First-principles data

HSE06 predicts that phosphorus in an interstitial position (P<sub>i</sub>) in c-boron arsenide has a distance from the P atom to its nearest neighbour, B (charge +1) of 1.76 Å, a distance from the P atom to its nearest neighbour, B (charge 0) of 1.79 Å and a distance from the P atom to its nearest neighbour, B (charge -1) of 1.85 Å.
r2SCAN ΔSCF on r2SCAN+rVV10 geometries predicts that a surface Ge atom (bonded to 3 Ge, and to N of the adsorbate; 0.5 Å below the adsorbate-free surface's top heavy atom; one of 2 alike) beside the adsorbed product of the step Hf(NMe2)4 → Hf(NMe2)3* + NMe2* on bare Ge(100) slab with p(2×2) dimer buckling (surface coverage 0.78 nm⁻²) (remark: its lab check passed, but had no case like this; a 3p hole stands in for the 3d one; the product may have lower forms) has a core-level Ge 3d5/2 binding energy (from the vacuum level of the adsorbate-free surface, calibrated to one measured line) of 33.88 eV, a core-level Ge 3d5/2 binding-energy shift (relative to the substrate's own line) of 0.08 eV, an initial-state part of the Ge 3d5/2 shift (relative to the substrate's own line) of -0.07 eV and a final-state (screening) part of the Ge 3d5/2 shift (relative to the substrate's own line) of 0.15 eV.
harmonic transition-state theory on rev-vdW-DF2 gives the reaction SiCl* → Cl* + Si* on Si/Ti-terminated C54-TiSi2(131) (axes a < b < c) (remark: this method missed its lab check on barriers; the saddle is mainly another motion than the bond's breaking) a log10 of the forward rate constant in s⁻¹ (200 °C) of 12.1, a log10 of the forward rate constant in s⁻¹ (300 °C) of 12.1, a log10 of the forward rate constant in s⁻¹ (400 °C) of 12.1 and a log10 of the backward rate constant in s⁻¹ (300 °C, per site at unit coverages) of 3.0.
DD-PBE0 predicts that the N-for-O substitution in amorphous In-Zn oxide with 2 In to every 1 Zn (oxygen site, original nearest neighbors: Zn 1.98 Å, In 2.12 Å, In 2.12 Å, In 2.59 Å) (remark: a learned potential made the glass; not checked against measurements, and a related check on crystals missed; a single hole may be bound too weakly; one site in one model) has an effective correlation energy U of -0.09 eV.
r2SCAN gives the bound vacancy–fluorine pair in silver in Fm-3m, #225 (F in 12-fold Ag coordination) a shortest F-Ag distance of 2.64 Å and a distance of F from the nearest ideal Ag site (a vacated one) of 0.40 Å.
RPBE//r2SCAN+rVV10 gives the removal of one surface atom as MgBr2(g) on HBr/MgO(100) (8.5 molecules nm⁻² adsorbed on the clean surface) (1.41 nm² surface cell) (remark: not checked against measurements; a rebuilt layer, which a real surface needn't reach; an upper bound) a removal energy (at the easiest site found, with any ligands taken from the surface) of 2.90 eV.
CCSD(T)//ωB97X-D3(BJ) gives the gas-phase dissociative ionization e⁻ + BCl3(NCMe) → BCl3⁺ + MeCN + 2 e⁻ (NCMe: acetonitrile) (remark: not checked against measurements) a thermochemical threshold energy at 0 K of 11.85 eV.
r2SCAN+rVV10 gives (dimethylamino)trimethylsilane adsorbed on dried a-SiO<sub>2</sub> with strained, exposed Si sites and 1.4 free OH/nm² (1.45 nm² supercell) (remark: not checked against measurements; one patch of a glass that a learned potential made; the slab has a lower form) a molecular adsorption energy (negative if bound) of -1.86 eV.
ωB97X-D3(BJ) predicts that gaseous TiHF3⁺ (doublet, rearranged, cation of: trifluorohydridotitanium) has a lowest Hirshfeld spin population on one F atom of 0.00 and a highest Hirshfeld spin population on one F atom of 0.02.
rev-vdW-DF2 gives the reaction CoCl* → Co* + Cl* on Si-terminated CoSi2(111) precovered with 16.1 Si per nm² (surface cell area 1.12 nm²) a Co-Cl distance in the transition state (breaking bond) of 2.90 Å, a magnitude of the transition state's imaginary frequency (rigid slab) of 27 cm-1, a net Bader charge on the adsorbate in the transition state of -0.92 e and a zero-point correction to the forward barrier of -0.01 eV.
r2SCAN+rVV10 gives the reaction SnH4(g) → SnH3* + H* (dissociative adsorption) at two bonded surface atoms (bare Si and bare Si) on otherwise H-terminated Si(110) (1.25 nm² surface cell) (remark: not checked against measurements) an adsorption energy before reaction (negative if bound) of -0.61 eV and a reaction energy (from the separated reactants to the product) of -2.70 eV.
r2SCAN predicts that interstitial H paired with Cu substituting for Al in aluminum in Fm-3m, #225 (supercell: 108 sites, separation: 1.80 Å, shared host neighbors: none, Al neighbors of H: 3) has a change in the relaxation volume on pairing of 0.5 Å³, a largest displacement of a host atom of 0.07 Å, a Bader charge of Cu of -0.94 e, a shortest Cu-Al distance of 2.59 Å, a displacement of Cu off the lattice site of 0.29 Å and a Bader charge of H of -0.95 e.